Simulation summary

Pb3SSe2 (P-1), P substituting for Se (site 1 of 2), 1 in 8 | PBEsol (remark: doubtful) | substitution energy: 1.54 eV
Zr2WMoC4 (P2/m), neutral Zr-on-Mo antisite, 32-atom cell | r2SCAN | mean outward shift of the defect site's first shell of neighbours: 0.043 Å | largest shift of a host atom: 0.066 Å
Ca₃MgAg₂Tl₆Al₃ (F222) | PBEsol | density of states within about 0.4 eV of the Fermi level: 0.331 states/eV per atom
In₃TeSeS (P3m1), neutral missing selenium atom (site 2 of 2), 36-site supercell | HSE06+D3 | calculated widest gap near the Fermi level: 0.853 eV | calculated gap between filled and empty levels: 0.853 eV
CoPtNi₃ (R3m) | PET-OMat-S (machine-learned potential) | shear modulus (Hill average): 96.18 GPa | Young's modulus (Hill average): 250.2 GPa | elastic constant C11: 375.7 GPa | elastic constant C12: 150.6 GPa | elastic constant C13: 117.9 GPa | elastic constant C33: 364.3 GPa
RhZnSn (F4̄3m), aluminum atom occupying a zinc lattice site, 1 out of 8 | AM05 (remark: doubtful: it includes the strain energy of another functional's geometry) | substitution energy: -0.70 eV
RhGaSb (F-43m), neutral Rh-on-Sb antisite, 24-atom cell | revTPSS | density of states within about 0.4 eV of the Fermi level: 0.471 states/eV per atom
zinc-blende SiGe (F-43m) | r2SCAN | lattice constant a: 5.543 Å
MgHfBi (I4/mmm), titanium atom occupying a hafnium lattice site, 1 out of 10 | mBEEF (remark: doubtful: it includes the strain energy of another functional's geometry) | substitution energy: 0.04 eV
Li₂CaGe (Fm3̄m) | MACE-MPA-0 (machine-learned potential) | energy of formation: -0.43 eV/atom
Y₃In₃Se₂S₄ (P1) | PBEsol | density: 4.856 g/cm³ | mean distance to the nearest neighbour: 2.825 Å | lattice constant a: 6.840 Å | lattice constant b: 6.840 Å | lattice constant c: 7.908 Å | mean distance from Se to its 3 nearest neighbours: 2.857 Å
MnAg3Se4 (I-42m), (100) surface, 11.7 Å film | HSE06 | net moment: 0.25 μB/atom
YCu₃P₂ (P3̄m1) | r2SCAN | volume: 14.9 Å³/atom
YPt₂Cu₂ (I4/mmm) | HSE06 (remark: doubtful: it includes the strain energy of another functional's geometry) | energy of formation: -0.67 eV/atom
RbCdCO₃F (P6̄c2), sodium atom occupying a rubidium lattice site, 1 out of 6 | OFR2 (remark: doubtful: it includes the strain energy of another functional's geometry) | substitution energy: 0.68 eV
NiAs-type AuSn, lithium atom occupying a gold lattice site, 1 out of 16 | LDA (remark: doubtful: it includes the strain energy of another functional's geometry) | substitution energy: -0.56 eV